compound, space group, case, theory, remark, result
orthorhombic PdPtCd4Zn2, Pmm2, 1 + 1 superlattice, PBE, -, density 10.23 g/cm^3; average nearest-neighbor distance 2.818 Å; a-axis lattice constant 3.047 Å; unit cell dimension b 4.629 Å; unit cell dimension c 10.15 Å; mean nearest-neighbour (NN) distance of platinum for a coordination number of 12 2.931 Å
monoclinic ordered Sn0.25Ge0.75Te0.5Se0.5, Cm, 4 + 4 superlattice, PET-OMat-S (machine-learned potential), -, ΔEf -0.2 eV atom⁻¹
Zr2SSe3, P3m1, -, GLLB-SC, -, CBM effective mass 0.50 m₀
tetragonal ordered AlAs0.5P0.5, P-4m2, 1 + 1 superlattice, PBE, -, computed Eg 1.3 eV
monoclinic NaAsSe2, Cm, -, PET-OMAD-S (machine-learned potential), -, maximum zone-centre phonon frequency ω_max of the modelled cell 279.2 cm⁻¹
CoNiSi2, Pmm2, -, PBE, -, D(E) averaged from about 0.4 eV below to about 0.4 eV above EF 0.368 states/eV per atom; spin polarisation near the Fermi level -21.81 %; largest on-site spin moment 0.382 Bohr magnetons
tetragonal Be2Fe2CoNiSi2, P-4m2, 2 + 2 superlattice, SevenNet-0 (machine-learned potential), -, ΔEf -0.5 eV atom⁻¹
monoclinic ordered PbSnSe0.5S0.5Te, Pm, 1 + 1 superlattice, PBE, doubtful: the gap is so narrow that the bands may be inverted, hole effective mass (harmonic mean over directions) 0.105 m₀